r²SCAN predicts that Nb12PdAl3 (Pmmm) has a G-modulus of 64.7 GPa, an elastic modulus (E) of 173 GPa, a transverse contraction ratio of 0.33, a crystal density of 7.78 g/cc, a bulk modulus B of 174 GPa and an A_U of 0.41.